Computed values

1. surface step AlH(CH$_{3}$)$_{2}$Cl* + NiCl* → Al(CH$_{3}$)$_{2}$Cl* + NiHCl* on the aluminum-terminated (100) face of NiAl: r2SCAN+rVV10//rev-vdW-DF2 (remark: the same calculation in rev-vdW-DF2 missed its lab check; a bond is so stretched that an adsorbate may be little more than its pieces; further bonds break past the saddle) transition-state energy relative to the separately adsorbed reactants 0.81 eV